Simulation summary

TlTaO3 (Pm-3m)
functional: r2SCAN+rVV10
ρ: 10.97 g cm⁻³
cohesive energy: 6.29 eV/atom

BiSr2I (R-3m)
functional: r2SCAN+rVV10
ρ: 5.27 g cm⁻³
energy relative to competing phases: 14 meV/atom
cohesive energy: 3.44 eV/atom

Zn3MgTe4 (P-43m)
functional: r2SCAN+rVV10
ρ: 5.16 g cm⁻³
energy relative to competing phases: 17 meV/atom
cohesive energy: 2.75 eV/atom

rhenium diboride (ReB2) (R-3m)
functional: r²SCAN
ρ: 12.60 g cm⁻³
cohesive energy: 7.02 eV/atom
electronic density of states at the Fermi level N(E_F): 0.19 per eV per atom
measured: ReB2 (P63/mmc): density = 12.669 g/cm³ (X-ray)

In3CuP2S2 (P-4m2)
functional: r²SCAN
ρ: 4.73 g cm⁻³
energy relative to competing phases: 15 meV/atom
cohesive energy: 3.47 eV/atom

Pt5Pd (P-3m1)
functional: r²SCAN
ρ: 19.61 g cm⁻³
energy relative to competing phases: 19 meV/atom
cohesive energy: 5.42 eV/atom
electronic density of states at the Fermi level N(E_F): 1.59 per eV per atom

Ti2AgO5 (Cmcm)
functional: r²SCAN
ρ: 4.78 g cm⁻³
energy relative to competing phases: 101 meV/atom
cohesive energy: 5.74 eV/atom

Zn4GaAlAs2Se4 (P2)
functional: r²SCAN
ρ: 4.99 g cm⁻³
energy relative to competing phases: 39 meV/atom
cohesive energy: 3.06 eV/atom

W2NbCuSe6 (P63/mcm)
functional: r2SCAN+rVV10
ρ: 8.60 g cm⁻³
energy relative to competing phases: 66 meV/atom
cohesive energy: 5.00 eV/atom

Ga3NaTe5 (P213)
functional: r2SCAN+rVV10
ρ: 5.35 g cm⁻³
energy relative to competing phases: 35 meV/atom
cohesive energy: 3.05 eV/atom

GaTaNa10P6 (Cm)
functional: r²SCAN
ρ: 2.65 g cm⁻³
energy relative to competing phases: 52 meV/atom
cohesive energy: 2.88 eV/atom

gold monoiodide (AuI) (P3221)
functional: r²SCAN
ρ: 7.45 g cm⁻³
energy relative to competing phases: 43 meV/atom
cohesive energy: 2.38 eV/atom
measured: AuI (P42/ncm): density = 8.25 g/cm³ (293 K, pycnometry), cohesive energy = 501 kJ/mol, or 2.6 eV per atom (heats of formation)

SrTaCN (P4/nmm)
functional: r2SCAN+rVV10
ρ: 7.66 g cm⁻³
energy relative to competing phases: 14 meV/atom
cohesive energy: 6.65 eV/atom
electronic density of states at the Fermi level N(E_F): 0.08 per eV per atom

InCd4AgTe2Se4 (C2)
functional: r2SCAN+rVV10
ρ: 5.73 g cm⁻³
energy relative to competing phases: 27 meV/atom
cohesive energy: 2.81 eV/atom

GaYCaGeO6 (I41/a)
functional: r2SCAN+rVV10
ρ: 5.01 g cm⁻³
energy relative to competing phases: 10 meV/atom
cohesive energy: 5.93 eV/atom

MgBiCsTeO6 (P312)
functional: r2SCAN+rVV10
ρ: 5.09 g cm⁻³
energy relative to competing phases: 111 meV/atom
cohesive energy: 4.13 eV/atom

SnAl2O4 (Ama2)
functional: r²SCAN
ρ: 3.99 g cm⁻³
energy relative to competing phases: 79 meV/atom
cohesive energy: 5.79 eV/atom

SrSmInSeS3 (Pnma)
functional: r2SCAN+rVV10
ρ: 5.24 g cm⁻³
energy relative to competing phases: -1 meV/atom

Ta6Au2C3 (R-3m)
functional: r²SCAN
ρ: 15.73 g cm⁻³
energy relative to competing phases: 6 meV/atom
cohesive energy: 7.56 eV/atom
electronic density of states at the Fermi level N(E_F): 0.27 per eV per atom

AlZn3Cd2Rh3Ni2 (I4mm)
functional: r²SCAN
ρ: 9.48 g cm⁻³
cohesive energy: 3.68 eV/atom
electronic density of states at the Fermi level N(E_F): 0.404 per eV per atom

NbTi5C6 (C2/m)
functional: r²SCAN
ρ: 5.42 g cm⁻³
energy relative to competing phases: -3 meV/atom
cohesive energy: 7.24 eV/atom
electronic density of states at the Fermi level N(E_F): 0.19 per eV per atom

iron(III) vanadate (FeVO4) (Cmcm)
functional: r2SCAN+U
ρ: 3.96 g cm⁻³
energy relative to competing phases: 4 meV/atom
measured: FeVO4 (P-1): density = 3.6 g/cm³

Al13Ti2Sc5 (P4/mmm)
functional: r²SCAN
ρ: 3.21 g cm⁻³
energy relative to competing phases: 133 meV/atom
cohesive energy: 4.19 eV/atom
electronic density of states at the Fermi level N(E_F): 0.46 per eV per atom

pyrochlore lanthanum dititanate (Fd-3m)
functional: r²SCAN
ρ: 5.69 g cm⁻³
energy relative to competing phases: 62 meV/atom
cohesive energy: 6.95 eV/atom
measured: La2Ti2O7 (monoclinic layered perovskite, P21): density = 5.78 g/cm³ (theoretical density from unit cell)

In8Sc7CaTe16 (C2/m)
functional: r2SCAN+rVV10
ρ: 5.71 g cm⁻³
energy relative to competing phases: 41 meV/atom
cohesive energy: 3.90 eV/atom
electronic density of states at the Fermi level N(E_F): 0.18 per eV per atom

TaCuO3 (C2/m)
functional: r2SCAN+U+rVV10
ρ: 7.91 g cm⁻³

In2Ni3Sb (P-3m1)
functional: r²SCAN
ρ: 8.53 g cm⁻³
cohesive energy: 3.74 eV/atom
electronic density of states at the Fermi level N(E_F): 0.52 per eV per atom

MgCaTeSe (P21/m)
functional: r2SCAN+rVV10
ρ: 4.35 g cm⁻³
energy relative to competing phases: 61 meV/atom
cohesive energy: 3.95 eV/atom

K2TaMo5Te6 (Pm)
functional: r²SCAN
ρ: 6.43 g cm⁻³
energy relative to competing phases: -4 meV/atom
cohesive energy: 4.27 eV/atom
electronic density of states at the Fermi level N(E_F): 0.28 per eV per atom

Pt33Te31 (R3m)
functional: r2SCAN+rVV10
ρ: 11.99 g cm⁻³
energy relative to competing phases: 29 meV/atom
cohesive energy: 4.70 eV/atom
electronic density of states at the Fermi level N(E_F): 0.45 per eV per atom

Cs3NaCd4Te6 (F222)
functional: r2SCAN+rVV10
ρ: 5.12 g cm⁻³
energy relative to competing phases: 26 meV/atom
cohesive energy: 2.60 eV/atom

PtTi11O24 (Pmm2)
functional: r2SCAN+U
ρ: 4.41 g cm⁻³